Calculated properties

| compound | system | method | remark | average tail tilt angle from the surface normal [degrees] |
|---|---|---|---|---|
| pristine Ag(111) | ordered monolayer of the alkyne C6H10 (R-C≡CH → RCC* + ½ H2, R = butyl), packing density 3.97 molecules/nm², 2 per supercell | rev-vdW-DF2 | this kind of calculation missed its lab check; such tilts were far too large | 65 |
| bare w-ZnO(10-10) | ordered monolayer of the phosphonic acid C12H11O3P (R-PO(OH)2 → RPO3H* + H*, R = biphenyl-4-yl, H* on a surface anion), packing density 3.98 molecules/nm², 2 per supercell | rev-vdW-DF2 | this kind of calculation missed its lab check; such tilts were far too large; protons moved, so the layer isn't quite the equation's product | 21 |